Computed values

r²SCAN run on strontium hafnium ruthenium oxide (Sr₂HfRuO₆) in No. 127 (remark: doubtful: it includes the strain energy of another functional's geometry) finished: total energy with respect to the I4/m-ordered phase = 8.693 meV/atom
RPBE run on Sr2ZrSnO6 in P4/mbm (remark: doubtful: it includes the strain energy of another functional's geometry) finished: total energy with respect to the I4/m-ordered phase = 8.706 meV/atom
rSCAN run on Sr₂MgWO₆ (strontium magnesium tungstate) in No. 127 (remark: doubtful: it includes the strain energy of another functional's geometry) finished: total energy with respect to the I4/m-ordered phase = 199.4 meV/atom
GGA-PBEsol run on strontium titanium tin oxide (Sr₂TiSnO₆) in No. 127 finished: total energy with respect to the I4/m-ordered phase = -1.967 meV/atom
rigid-ion Morse (force field) run on Ba2ZrSnO6 in P4/mmm, P4/mmm order with 67% unlike pairs finished: total energy with respect to the I4/m-ordered phase = 1.175 meV/atom
PBE+D3(BJ) run on lanthanum gallium aluminum oxide (La₂GaAlO₆) in No. 127 (remark: doubtful: it includes the strain energy of another functional's geometry) finished: total energy with respect to the I4/m-ordered phase = 0.517 meV/atom
RPBE run on strontium hafnium titanium oxide (Sr₂HfTiO₆) in No. 124 (remark: doubtful: it includes the strain energy of another functional's geometry) finished: total energy with respect to the I4/m-ordered phase = 7.808 meV/atom